Computed values

tetragonal FePt₂Ni (space group I-4m2, no. 119), (100) face, film thickness 3.7 Å | r²SCAN | density of states within about 0.2 eV of the Fermi energy 0.872 states/eV per atom | maximum atom-resolved spin moment 3.452 μB
triclinic SnHgS₂ (space group P-1, no. 2), (010) face, film thickness 10.4 Å | GGA-PBEsol | work function 4.98 eV
alpha-quartz germania, Ni_Ge, with 16.7% nickel | PBEsol+U | net spin magnetisation per cell 4 μB | maximum atom-resolved spin moment 2.119 μB
tetragonal protactinium tetrachloride (space group I4₁/amd, no. 141), (001) face, film thickness 9.4 Å | r²SCAN | maximum atom-resolved spin moment 1.072 μB
TiRh3 (space group P63/mmc), Ru substituting for Rh, 1 in 18 | r²SCAN | substitution energy 0.58 eV
stannite Cu₂CdSiTe₄, Hg_Cd, 1-in-4 replacement | HSE | calculated largest E_g near the Fermi energy 1.007 eV | calculated energy separation between the highest filled and lowest empty states 1.007 eV
KNaZnSe₂, (001)-oriented film, ~8 Å thick, indexed on the ordered crystal's axes | rMS-RPBEl | IP 4.54 eV
monoclinic ordered Rb₀.₅K₀.₅Ba₂BiO₅ (space group C2/m, no. 12) | MACE-MPA-0 (machine-learned potential) | heat of formation -1.99 eV per atom
Sc2PAs (space group P63/mmc), neutral Sc vacancy, 32-atom cell, from the pure elements | GGA-PBEsol | defect formation enthalpy ΔH_f 5.75 eV
PbZnTe₂, neutral V_Te (next to 3 Pb) in a sheet, 36 atoms/cell | HSE | calculated largest E_g near the Fermi energy 0.845 eV | calculated energy separation between the highest filled and lowest empty states 0.845 eV
LaCuZnGa2 (space group I-4m2), Co substituting for Cu, 1 in 5 | r²SCAN | substitution energy 0.41 eV
rhombohedral Al₈C₃N₄ (space group R-3m, no. 166) | vdW-DF3-opt1 | density of states within about 0.4 eV of the Fermi energy 0.084 states/eV per atom
HgZn2S3 (space group R3m) | HSE | heat of formation -0.70 eV per atom
L21 NbRu₂Al, Co_Ru, 1-in-16 replacement | GGA-PBEsol | substitution energy 0.77 eV
monoclinic Pt₄PdNi₃Ge₈ (space group Cm, no. 8) | HSE | density of states within about 0.4 eV of the Fermi energy 0.214 states/eV per atom
monoclinic InVO4 (space group C2/m), Ag substituting for In (site 2 of 2), 1 in 4 | RS-DDH | calculated largest E_g near the Fermi energy 2.704 eV | calculated energy separation between the highest filled and lowest empty states 2.426 eV | net spin magnetisation per cell 2 μB | maximum atom-resolved spin moment 0.870 μB